First-principles data

Within r2SCAN meta-GGA, iron monosilicide in Pm-3m, #221 (+3% biaxial strain in the (001) plane, other dimensions held) is found to have a lowest optical phonon at the zone centre (negative if imaginary) of 286.4 cm⁻¹.

CuSn₂GaO₄ in C2/m, #12 (+2% uniaxial strain along [001]) was studied in HSE12s, where its lowest optical phonon at the zone centre (negative if imaginary) equals 79.20 cm⁻¹.

Within EAM (force field), L12 Ni₃Fe in Pm-3m, #221 (-2% uniaxial strain along [110]) is found to have a lowest optical phonon at the zone centre (negative if imaginary) of 204.0 cm⁻¹.

Heusler YAu₂In in Fm-3m, #225 was studied in DFT (PBEsol), where its lowest optical phonon at the zone centre (negative if imaginary) equals 68.90 cm⁻¹, its electron-phonon coupling constant λ equals 0.694 and its electrons' mean free path at 300 K equals 6.020 nm.

Y₂ZnGeN₄ in I-4, #82 was studied in DFT-LDA, where its lowest optical phonon at the zone centre (negative if imaginary) equals 150.8 cm⁻¹.

Within r2SCAN meta-GGA, wurtzite-derived zinc antimony nitride in Cmc2₁, #36 is found to have a lowest optical phonon at the zone centre (negative if imaginary) of 104.3 cm⁻¹.

AgAl5 in Pmmm was studied in DFT (PBEsol), where its lowest optical phonon at the zone centre (negative if imaginary) equals 81.97 cm⁻¹.

Ge₂As₂Te₅ in P-3m1, #164 was studied in r2SCAN+rVV10, where its lowest optical phonon at the zone centre (negative if imaginary) equals -75.00 cm⁻¹.

Within r2SCAN meta-GGA, CsLiGeF₆ in P312, #149 (+3% biaxial strain in the (0001) plane, other dimensions held) is found to have a lowest optical phonon at the zone centre (negative if imaginary) of 45.24 cm⁻¹.

Within r2SCAN meta-GGA, TiCoGe in P6₃/mmc, #194 (on the lattice of MnCoGe) is found to have a lowest optical phonon at the zone centre (negative if imaginary) of 64.65 cm⁻¹.

Within r2SCAN meta-GGA, InAl3P2As2 in R3m (-1% biaxial strain in the (0001) plane) is found to have a lowest optical phonon at the zone centre (negative if imaginary) of 53.91 cm⁻¹, a mean electronic relative permittivity of 8.250, a long-wavelength refractive index (mean over directions) of 2.872 and a birefringence (extraordinary less ordinary index) of 0.049.

Hf₂AsP in R3m, #160 was studied in MACE-MPA-0 (machine-learned potential), where its lowest optical phonon at the zone centre (negative if imaginary) equals 89.13 cm⁻¹.

CaAlF₆ in Fm-3m, #225 was studied in DFT-LDA, where its lowest optical phonon at the zone centre (negative if imaginary) equals 42.98 cm⁻¹.

Within HSE06 hybrid DFT, ZrZnGa₂ in P4/mmm, #123 (at 1.5 GPa) is found to have a lowest optical phonon at the zone centre (negative if imaginary) of 130.5 cm⁻¹.

In₂Al₂SbAs₃ in P-4m2, #115 was studied in DFT-LDA, where its lowest optical phonon at the zone centre (negative if imaginary) equals 36.17 cm⁻¹.

Within DFT (PBEsol), ScGaAl2N4 in P-42m (+0.5% biaxial strain in the (001) plane) is found to have a lowest optical phonon at the zone centre (negative if imaginary) of 205.7 cm⁻¹, a mean lattice thermal conductivity at 300 K of 64.38 W/(m K), a lattice thermal conductivity across the c axis at 300 K of 65.43 W/(m K), a lattice thermal conductivity along the c axis at 300 K of 62.28 W/(m K) and a mean lattice thermal conductivity at 300 K with a single isotope of each element of 65.90 W/(m K).

Ru₂Ga₃ in I4/mmm, #139 (+1.5% uniaxial strain along [100]) was studied in DFT (PBEsol), where its lowest optical phonon at the zone centre (negative if imaginary) equals 108.0 cm⁻¹.

Within DFT (PBEsol), HfSnO₄ in C2/m, #12 is found to have a lowest optical phonon at the zone centre (negative if imaginary) of 69.30 cm⁻¹.

YScO4 in Cm (at 3 GPa) was studied in r2SCAN meta-GGA, where its lowest optical phonon at the zone centre (negative if imaginary) equals 168.5 cm⁻¹.

Within HSE06 hybrid DFT, K₂CdPbO₄ in P2/m, #10 is found to have a lowest optical phonon at the zone centre (negative if imaginary) of 79.33 cm⁻¹.

TiMo₂TaSi₄ in Pmm2, #25 was studied in HISS, where its lowest optical phonon at the zone centre (negative if imaginary) equals 86.07 cm⁻¹.

Rh₇Ga in Fm-3m, #225 (+2.4% uniaxial strain along [001], other dimensions held) was studied in HSE06 hybrid DFT, where its lowest optical phonon at the zone centre (negative if imaginary) equals 110.2 cm⁻¹.

Within PET-OMAD-S (machine-learned potential), Ge6SiC in P3m1 (+1.5% biaxial strain in the (0001) plane) is found to have a lowest optical phonon at the zone centre (negative if imaginary) of 48.41 cm⁻¹.

Within r2SCAN meta-GGA, PbSiGe₂ in Pmm2, #25 (remark: metallic, and in good metals electrons carry most of the heat; the lattice part leaves out scattering by electrons, so may be too high) is found to have a lowest optical phonon at the zone centre (negative if imaginary) of 57.06 cm⁻¹, a mean lattice thermal conductivity at 300 K of 25.63 W/(m K) and a mean lattice thermal conductivity at 300 K with a single isotope of each element of 27.22 W/(m K).